HSE06 (relaxed in HSE06) run on interstitial O in amorphous In-Ga-Zn oxide (In:Ga:Zn = 5:1:3), at a site where it rests at charge 0 as a peroxide ion, with O bonded to Zn at 1.97 Å, In at 2.35 Å, and O bonded to In at 2.11 Å, In at 2.16 Å, Fermi level at the conduction band minimum, against ½O2 (remark: a learned potential made the glass; not checked against measurements, and a related check on crystals missed; one site in one model) finished: formation energy (charge 0) = 1.20 eV, formation energy (charge -1) = 0.75 eV, formation energy (charge -2) = 0.02 eV
DD-RSH-CAM run on diamond cubic Si (Fd-3m), Rh on Si's site finished: zero phonon line (hole capture at charge 0) = 0.54 eV
transition-state theory on HSE06-D3(BJ)//r2SCAN+rVV10 run on a-SiO2 slab with 4.1 surface OH per nm², RuO4 adsorbed on a full inhibitor layer of butanoic acid (bound by nPrCOOH + OH* → C4H7O2* + H2O; 3.4 per nm²), cell footprint 1.45 nm², gas pressure set to 10 Pa (remark: not checked against measurements; one patch of a glass that a learned potential made; the slab has a lower form; with estimated vibrations) finished: log10 of the equilibrium fractional coverage by the intact molecule, ignoring reactions (250 °C) = -7.1
HSE06 on r2SCAN geometries run on amorphous InGaZnO4, O atom (of a hydroxyl; neighbours In at 2.15 Å (which has 6 O), In at 2.25 Å (6 O), In at 2.51 Å (6 O); H at 0.991 Å; 0.99 Å from the defect) at interstitial H (charge +1; as a hydroxyl; nearest metals In at 2.5 Å, In at 2.7 Å, Ga at 2.7 Å, Ga at 2.9 Å and In at 3.1 Å) (remark: such values missed their lab check; a learned potential made the glass) finished: quadrupole coupling C_Q of ¹⁷O = -4.69 MHz, field-gradient asymmetry η = 0.60
binary-encounter-Bethe (BEB) theory on Hartree-Fock orbitals with an ωB97M-V threshold run on gaseous NHSiMe3, name: trimethylsilylaminyl radical (remark: not checked against measurements) finished: total electron-impact ionization cross section at 10 eV = 0.0206 Å², total electron-impact ionization cross section at 12 eV = 0.200 Å², total electron-impact ionization cross section at 15 eV = 1.15 Å², total electron-impact ionization cross section at 20 eV = 4.33 Å², total electron-impact ionization cross section at 30 eV = 8.93 Å², total electron-impact ionization cross section at 50 eV = 12.8 Å²
r2SCAN meta-GGA run on zinc-blende InP (F-43m), N on P's site next to a vacancy of P, charge +3, Cs symmetry, local vibrational mode: the highest of 3, mainly a stretch of In-N finished: isotope shift of the harmonic wavenumber (¹⁵N in place of ¹⁴N at the defect's N) = -16.0 cm-1
r2SCAN+rVV10 run on tetragonal (P42/nmc) HfO2, clamped to the polar phase's (001) plane at -2% biaxial strain, in its own lowest orientation (remark: not checked against measurements) finished: shortest edge of the pseudocubic cell = 4.918 Å, middle edge of the pseudocubic cell = 5.126 Å, longest edge of the pseudocubic cell = 5.197 Å
BEEF-vdW on rescaled rev-vdW-DF2 geometries run on one arsenic atom incorporated on the aluminum sublattice of CoAl at 4.1 Å below the Al/Co-terminated (110) face (remark: the same calculation in rev-vdW-DF2 missed its lab check on pure metals) finished: substitution energy (As taken from gaseous AsH3 minus 3/2 H2, Al returned to solid Al) = 0.74 eV